DFT results

Compound, Symmetry, System, Method, Remark, Result
hexagonal terbium nickel boride (Tb3Ni7B2), "P6_3/mmc, hexagonal", interstitial C atom (C(i)), DFT-r2SCAN, in a cell of 24 atoms, binding energy of an extra carbon atom to the host lattice -0.71 eV; volume change on inserting one C atom 9.9 Å^3
tetragonal lanthanum platinum boride (La7Pt20B8), "I4/mmm, tetragonal", interstitial C atom (C(i)), DFT-r2SCAN, -, binding energy of an extra carbon atom to the host lattice 0.88 eV; volume change on inserting one C atom 5.9 Å^3; change in total magnetic moment of the cell on adding one C atom 0.00 μ_B